Simulation summary

At the PBE level, Cs4OI2 [I4/mmm] shows a density of 3.85 g/cm³, an energy above competing phases of 26 meV/atom and a cohesive energy of 2.56 eV/atom.